Calculated properties

* TaN in P-6m2, free-standing 1.14 nm diameter [2-1-10] nanowire, 28 atoms per repeat, as Ta14N14, 300 K, current along the wire: PBEsol on rescaled r²SCAN geometries (remark: not checked against measurements) ballistic conductance 5.93 G₀, ballistic electrical conductance divided by cross-section area 0.451 ×10¹⁵ S/m², specific ballistic conductance (G/A) divided by its bulk value 9.72, bulk-normalized conductivity (CRTA, same τ as bulk) 8.95, percentage of ballistic conductance carried by majority-spin electrons 48 %
* Ni in Fm-3m, solute Ag on the (111) surface, unreconstructed, with the B step (close-packed, with a triangular microfacet), on the vicinal (332) surface with terraces 11.3 Å wide, one Ag per 7.3 Å of step: RPBE on rescaled PBEsol geometries (remark: not checked against measurements) energetic preference for the best step site over the best terrace site (positive for accumulation at steps) 0.38 eV, step energy change Δβ per unit length (Ag moved from terrace to step) -50 meV/Å, dilute-limit Boltzmann estimate of log10(best step site occupancy/best terrace site occupancy) at 25 °C 6.4, dilute-limit Boltzmann estimate of log10(best step site occupancy/best terrace site occupancy) at 200 °C 4.0, dilute-limit Boltzmann estimate of log10(best step site occupancy/best terrace site occupancy) at 400 °C 2.8
* gaseous MoOF2, name: difluorooxomolybdenum: PBE0-D3(BJ)//ωB97X-D3(BJ) (remark: the singlet is spin-contaminated, so the true gap is probably about twice this) electronic energy of the singlet state with respect to the triplet state 0.29 eV
* otherwise H-covered Si(110), reaction SiH3CH3(g) → SiH2CH3* + H* (dissociative adsorption) at two top atoms that surface each other across a trough (bare Si and bare Si), 1.25 nm² cell: r²SCAN+rVV10 ZPE contribution to the surface reaction barrier E$_a$, referenced to the adsorbed reactant -0.02 eV, ZPE contribution to the saddle-point energy relative to the separated reactants 0.01 eV, zero-point vibrational energy (ZPVE) correction to the adsorption energy of the reactant before it reacts 0.03 eV, zero-point vibrational energy (ZPVE) correction to the reaction energy of the product relative to the separated reactants 0.06 eV
* isolated neutral Ca–Pd atom pair, different orbitals for different spins, lowest state found: scalar-relativistic CCSD(T) (remark: unlike r2SCAN's) N$_α$ − N$_β$ at R = 0.4 Å 2, N$_α$ − N$_β$ at R = 0.45 Å 2
* rhombohedral perovskite lanthanum aluminum oxide, N$_{\mathrm{O}}$ center, ground-state configuration in each charge state: DD-r²SCAN (remark: not checked against measurements) (-1/0) level relative to the valence band maximum 2.53 eV
* monoclinic IGZO (InGaZnO$_4$) in P2/m, N$_{\mathrm{O}}$–V$_{\mathrm{O}}$ pair, no cation disorder, O site with first shell of 2 Ga + 2 Zn at mean distance 1.99 Å and O site with first shell of 2 Ga + 2 Zn at mean distance 2.03 Å, net spin moment 1 μB in charge state 0 and 0 μB in charge state -1: HSE06 (remark: one charge is never the lowest (negative U); such energies were too low in their lab check) vertical optical transition energy for electron ionization at q = -1 1.33 eV, vertical transition energy for radiative hole capture, initial charge state -1 1.69 eV
* cubic indium(III) antimonide (InSb) in F$\bar{4}$3m, Fe_In at the (111) intrinsic stacking fault, charge state 0: r²SCAN local magnetic moment on Fe in the site adjacent to the fault plane 3.62 μ_B, μ(Fe) far from the fault 3.62 μ_B
* isolated neutral F–Re atom pair, lowest electronic state located, positive if the negative end points away from Re: scalar-relativistic r²SCAN μ(R = 0.2 Å) -0.30 D, μ(R = 0.25 Å) -0.91 D, μ(R = 0.3 Å) 0.22 D, μ(R = 0.35 Å) 2.16 D, μ(R = 0.4 Å) -0.10 D, μ(R = 0.45 Å) -0.69 D
* gaseous iPr, name: isopropyl radical: CCSD(T)//ωB97X-D3(BJ) (remark: not checked against measurements) first vertical ionization energy 7.73 eV
* bare TiN (100) substrate, C atom (bonded to 3 H and O) of intact adsorbed SiMe3(OMe), coverage 0.86 × 10¹⁴ cm⁻²: RPBE ΔSCF on r²SCAN+rVV10 geometries (remark: its lab check passed, but had no case like this; the hole is probably overscreened in this small cell) C 1s core-electron binding energy (CEBE) from E$_F$ on a scale anchored to one measured line 287.59 eV
* Ruddlesden-Popper Sr5Ti4O13, (001) film at -2% biaxial strain, space group Ccce, the ideal Ruddlesden-Popper cell's axes a ≤ b: PBEsol (remark: the same calculation in r2SCAN+rVV10 missed its lab check; r2SCAN+rVV10 missed a lab check of how strain shifts anatase's soft mode) a-axis soft-mode frequency 124 1/cm, polar soft-mode frequency ω$_{SM}$ along b 124 1/cm, ω$_{soft}$ (E ∥ c) 89 1/cm, soft-mode share of the a-axis lattice permittivity 0.28, relative weight of the soft mode in the phonon part of the permittivity (E ∥ b) 0.28, soft-mode share of the c-axis lattice permittivity 0.11
* electron-impact cracking of MnBr(CO)$_5$ gas to MnBr(CO)$_4$⁺ + CO + 2e⁻: ωB97M-V//ωB97X-D3(BJ) (remark: not checked against measurements; far from the other functionals) thermochemical threshold E$_{th}$(0 K) 8.45 eV
* SiH3(NiPr2) adsorbed on a free monolayer of MoS2, coverage 0.72 per nm², intact: RPBE-D3//r²SCAN+rVV10 (remark: not checked against measurements) energy of adsorption, negative when adsorption is favorable -0.59 eV
* amorphous In-Ga-Zn-O (In:Ga:Zn = 3:1:2), O atom (bonded to 2 In and 1 Zn at 1.91 to 2.11 Å), pristine, quenched model 5: LAK on r²SCAN geometries (remark: such values missed their lab check; a learned potential made the glass) C_Q (e²qQ/h) of ¹⁷O 5.18 MHz
* Mo(110) with an adatom, reaction Mo(CO)3* → Mo(CO)3(g) at the added Mo atom (originally bonded to 4 Mo), surface unit cell of 1.75 nm²: r²SCAN+rVV10 (remark: not checked against measurements; a state may be metastable; a structure isn't fully relaxed) energy to desorb the etch product 6.90 eV
* Cl substituting for Mo at the (114)[1-10] symmetric tilt grain boundary in C11b MoSi2, substituting for Mo 1.6 Å from the boundary plane, one solute atom per 0.81 nm²: r²SCAN (remark: not checked against measurements; the solute relaxes over 1 Å off that site) segregation energy from substitutional solution in the MoSi$_2$ bulk (negative when the solute is bound) -1.66 eV
* amorphous In-Ga-Zn-O (In:Ga:Zn = 4:1:1), O atom (bonded to 3 In and 1 Zn; 3.55 Å from the defect) at interstitial H (charge -1; as a hydroxyl; nearest metals In at 2.4 Å, Zn at 2.5 Å, In at 2.5 Å, In at 2.8 Å and In at 2.9 Å): r²SCAN (remark: not checked against measurements; a learned potential made the glass; metals trap two of the electrons, and in HSE06 such forms are almost never as stable as charge +1; includes a lasting rearrangement of the glass; without the cell's charged background, about 0.2 eV higher per unit of positive charge; with the core hole its sign may differ) initial-state oxygen 1s core-electron binding energy minus its mean value in the film without defects 0.31 eV, O 1s binding energy shift in the initial-state approximation, relative to the same atom without the defect -0.25 eV
* cubic diamond (carbon), Ti$_{\mathrm{i}}$ center: G₀W₀@r²SCAN + r²SCAN relaxation energies (remark: a lower state may be missing; not converged with the cell's size; less sure for a partly filled d or f shell; an unsure finite-size correction; the host's gap may be too narrow; not checked against measurements) (+1/+2) level relative to the valence band maximum 0.77 eV
* amorphous TiO$_2$ with 4.1 OH/nm², reaction O-H* + MoOCl4 → O-MoOCl3* + HCl, 1.46 nm² supercell, gas pressure 10 Pa: transition-state theory on rev-vdW-DF2//r²SCAN+rVV10 (remark: not checked against measurements; one patch of a glass that a learned potential made; with estimated vibrations) −k$_B$ d ln k$_{des}$/d(1/T) of the gaseous product at 250 °C 0.37 eV, log10(k$_{des}$/s⁻¹) of the gaseous product at 250 °C 12.4
* CaF2 in Fm-3m, Al on Ca's site: HSE06 (remark: the host's gap may be too narrow; this method missed its lab check) (-1/+1) level relative to the valence band maximum 7.95 eV, (-1/+1) level's depth below the conduction band minimum 1.49 eV
* silicon-doped InP (F-43m) with a dopant concentration of 7.3×10²⁰ atoms/cm³ (3.7% of the indium replaced), neutral dopant repeated periodically, cell clamped at the dopant-free r2SCAN+rVV10 lattice, SO coupling ignored: r²SCAN (remark: the same calculation in HSE06 missed its lab check) calculated host band gap change from the same number of free electrons alone (jellium countercharge, no dopant atoms) -0.011 eV
* purple plague (AuAl2) in Fm-3m: TASK (remark: not checked against measurements) resistivity–mean free path product, constant-λ approximation 10.3 ×10⁻¹⁶ Ω m²
* aqueous half-reaction [RuF2(H2O)4]²⁺ + e⁻ ⇌ [RuF2(H2O)4]⁺: ωB97M-V/SMD//B3LYP-D4 with no outer waters and a literature proton hydration energy (remark: this method missed its lab check; the method's mean absolute error on like measurements is 0.49 V) standard potential E° vs. SHE 1.99 V